First-principles data

r2SCAN+rVV10 with HSE06 band edges gives P6/mmm SrAg5(0001) on Fd-3m ZnGa2O4(111) (remark: this method failed a lab check: a barrier's change between two metals on one substrate) a barrier height Φ$_{Bn}$ of 0.670 eV and a barrier height Φ$_{Bp}$ of 3.75 eV.
r2SCAN+rVV10 with HSE06 band edges predicts that the fcc Al(111)/cuprite Cu$_2$O(111) interface (remark: this method failed a lab check: a barrier's change between two metals on one substrate) has a barrier height Φ$_{Bn}$ of 0.918 eV and a barrier height Φ$_{Bp}$ of 1.03 eV.
r2SCAN+rVV10 with HSE06 band edges gives the MAX-phase Zr$_2$InN(0001)/rhombohedral Ba$_2$NF(10$\bar{1}$4) interface (remark: this method failed a lab check: a barrier's change between two metals on one substrate) a barrier height Φ$_{Bn}$ of 0.155 eV and a barrier height Φ$_{Bp}$ of 1.68 eV.
r2SCAN+rVV10 with HSE06 band edges predicts that Cu(111) bonded to PbWO$_4$(101) (scheelite type) has a barrier height Φ$_{Bn}$ of 1.98 eV.
r2SCAN+rVV10 with HSE06 band edges gives Ag(111) on KBr(001) (rock salt structure) a barrier height Φ$_{Bn}$ of 2.47 eV. Measurements on Ag on KBr find a Schottky barrier for electrons of 4.3 eV (single crystal, internal photoemission threshold).
r2SCAN+rVV10 with HSE06 band edges predicts that the D022 NbGa$_3$(101)/cubic Ca$_3$SnO(100) interface (remark: this method failed a lab check: a barrier's change between two metals on one substrate) has a barrier height Φ$_{Bn}$ of 0.681 eV and a barrier height Φ$_{Bp}$ of -0.440 eV.
r2SCAN+rVV10 with HSE06 band edges predicts that the CrB-type NiB(010)/cubic GaN(100) interface (remark: this method failed a lab check: a barrier's change between two metals on one substrate) has a barrier height Φ$_{Bn}$ of 1.02 eV and a barrier height Φ$_{Bp}$ of 1.98 eV.
r2SCAN+rVV10 with HSE06 band edges predicts that the fcc Pb(110)/wurtz-stannite AgCd$_2$GaS$_4$(100) interface (remark: this method failed a lab check: a barrier's change between two metals on one substrate) has a barrier height Φ$_{Bn}$ of 0.650 eV and a barrier height Φ$_{Bp}$ of 1.58 eV.
r2SCAN+rVV10 with HSE06 band edges predicts that the hexagonal NbSe$_2$(0001)/rhombohedral Ga$_2$O$_3$(0001) interface (remark: this method failed a lab check: a barrier's change between two metals on one substrate) has a barrier height Φ$_{Bn}$ of 3.00 eV and a barrier height Φ$_{Bp}$ of 1.63 eV.
r2SCAN+rVV10 with HSE06 band edges predicts that a Co(10$\bar{1}$0) contact to 1L MoSi$_2$N$_4$ (remark: this method failed a lab check: a barrier's change between two contacts, against spectra) has a barrier height Φ$_{Bn}$ of 0.0532 eV and a barrier height Φ$_{Bp}$ of 2.32 eV.
r2SCAN+rVV10 with HSE06 band edges predicts that the δ-Ni$_2$Si(001)/wolframite NiWO$_4$(120) interface (remark: this method failed a lab check: a barrier's change between two metals on one substrate) has a barrier height Φ$_{Bn}$ of 0.780 eV and a barrier height Φ$_{Bp}$ of 3.11 eV.
r2SCAN+rVV10 with HSE06 band edges gives Imm2 Cu2SnTe3(010) on P-43m Cu3VS4(110) (remark: this method failed a lab check: a barrier's change between two metals on one substrate) a barrier height Φ$_{Bn}$ of 1.17 eV and a barrier height Φ$_{Bp}$ of 0.827 eV.
r2SCAN+rVV10 with HSE06 band edges predicts that the C15 LuIr$_2$(111)/hexagonal CdSe(0001)B interface, fit 2 (remark: this method failed a lab check: a barrier's change between two metals on one substrate) has a barrier height Φ$_{Bn}$ of -0.147 eV and a barrier height Φ$_{Bp}$ of 1.60 eV.
r2SCAN+rVV10 with HSE06 band edges predicts that the hexagonal Be(0001)/corundum-type Mg$_4$Nb$_2$O$_9$(0001) interface (remark: this method failed a lab check: a barrier's change between two metals on one substrate) has a barrier height Φ$_{Bn}$ of 3.97 eV and a barrier height Φ$_{Bp}$ of 1.27 eV.
r2SCAN+rVV10 with HSE06 band edges gives the orthorhombic Y$_3$Ge$_4$(001)/orthorhombic Ge$_2$ON$_2$(100) interface (remark: this method failed a lab check: a barrier's change between two metals on one substrate) a barrier height Φ$_{Bn}$ of 1.07 eV and a barrier height Φ$_{Bp}$ of 3.39 eV.
r2SCAN+rVV10 with HSE06 band edges gives P6/mmm CoSn(10-10) on P-3m1 CaZn2P2(10-11) (remark: this method failed a lab check: a barrier's change between two metals on one substrate) a barrier height Φ$_{Bn}$ of 0.749 eV and a barrier height Φ$_{Bp}$ of 0.748 eV.
r2SCAN+rVV10 with HSE06 band edges gives the rhombohedral Sb(0001)/grossite CaAl$_4$O$_7$(110) interface, fit 2 (remark: this method failed a lab check: a barrier's change between two metals on one substrate) a barrier height Φ$_{Bn}$ of 2.37 eV and a barrier height Φ$_{Bp}$ of 3.51 eV.
r2SCAN with HSE06 band edges predicts that CoSi2 on CdZnTe2(001) (remark: this method failed a lab check: a barrier's change between two contacts on one III–V crystal; this method failed a lab check: a barrier's change between two nitrides or other such compounds on Si or Ge) has a barrier height Φ$_{Bn}$ of 1.09 eV and a barrier height Φ$_{Bp}$ of 0.387 eV.
r2SCAN+rVV10 with HSE06 band edges gives the CrB-type NiB(110)/hexagonal MnTe(0001) interface, fit 3 (remark: this method failed a lab check: a barrier's change between two metals on one substrate) a barrier height Φ$_{Bn}$ of 1.02 eV and a barrier height Φ$_{Bp}$ of 0.0464 eV.
r2SCAN+rVV10 with HSE06 band edges gives Im-3m Nb(111) on P63/mmc SrIn2P2(0001) (remark: this method failed a lab check: a barrier's change between two metals on one substrate) a barrier height Φ$_{Bn}$ of 0.576 eV and a barrier height Φ$_{Bp}$ of 0.427 eV.
r2SCAN with HSE06 band edges predicts that V in contact with InAlP$_2$(001) (remark: this method failed a lab check: a barrier's change between two contacts on one III–V crystal; this method failed a lab check: a barrier's change between two nitrides or other such compounds on Si or Ge) has a barrier height Φ$_{Bn}$ of 1.07 eV and a barrier height Φ$_{Bp}$ of 1.16 eV.
r2SCAN+rVV10 with HSE06 band edges predicts that the cubic CoSi$_2$(110)/orthorhombic Li$_2$PdO$_2$(001) interface (remark: this method failed a lab check: a barrier's change between two metals on one substrate) has a barrier height Φ$_{Bn}$ of 1.66 eV and a barrier height Φ$_{Bp}$ of 1.59 eV.
r2SCAN+rVV10 with HSE06 band edges gives the bcc Na(110)/hexagonal WS$_2$(0001) interface (remark: this method failed a lab check: a barrier's change between two metals on one substrate) a barrier height Φ$_{Bn}$ of 0.424 eV and a barrier height Φ$_{Bp}$ of 1.08 eV.
r2SCAN+rVV10 with HSE06 band edges gives the cubic HfN(100)/TiO$_2$(100) (P4$_2$/mnm) interface (remark: this method failed a lab check: a barrier's change between two metals on one substrate) a barrier height Φ$_{Bn}$ of 0.474 eV and a barrier height Φ$_{Bp}$ of 2.90 eV.